First-principles data

Pm-3m BaZrO3(100) on R-3c TeO3(10-11) / r2SCAN+rVV10 / work of separation: 1.24 J/m² / shortest distance across: 1.88 Å / interface dipole: -1.13 eV
amorphous Ta0.8La0.2O2.3–GaN interface / dielectric-dependent PBE0 (remark: a learned potential made the glass) / theoretical insulator gap: 5.689 eV
Fm-3m TaN(100) on C2/m Zn2V2O7(021) / r2SCAN+rVV10 with HSE06 band edges (remark: this method failed a lab check: a barrier's change between two metals on one substrate) / electron barrier: 0.32 eV / hole barrier: 3.13 eV
Pd3Sn/AlAs(001) interface / r2SCAN / interface energy: 0.51 J/m²
VPt2/β-Ga2O3(-201) interface / r2SCAN / interface energy: 1.65 J/m²
YGa6/GaN(000-1) interface / r2SCAN with HSE06 band edges (remark: this method failed its lab check) / electron barrier: 0.28 eV / hole barrier: 2.88 eV
a-SiO2/largely crystalline HfO2 with a layer of (Bi,Sc)O_x, Bi:Sc = 50:50, at 3.6×10¹⁴ cations/cm² / r2SCAN (remark: a learned potential made the glass; this method failed its lab check) / threshold shift: -0.332 V / added thickness: 1.365 Å / energy per cation from its crystalline oxide: -0.220 eV
junction between In0.6875Al0.3125As0.375P0.625 and Ga0.0625In0.9375P, coherently strained to (001)-oriented In0.75Al0.25P / HSE06+SOC / electron barrier from the first layer into the second: -0.255 eV / hole barrier from the first layer into the second: 0.018 eV / theoretical first layer's gap: 1.669 eV / theoretical second layer's gap: 1.432 eV